At the a mean-field microkinetic model on RPBE//rev-vdW-DF2 (worse than guessing on published processes) level, thermal ALD of Rh on the Rh(211) surface from alternating pulses of [RhCl(CO)2]2 and H2 (doses: 10 Pa for 2 s then 100 Pa for 10 s, with 5 s purges) (remark: this model missed its lab check; every site acts as a step edge in the model; the model has no sink for the precursor's carbon, so any that stays limits growth; self-limited growth) shows a net Rh growth per cycle (100 °C) of 6.5 atoms/nm².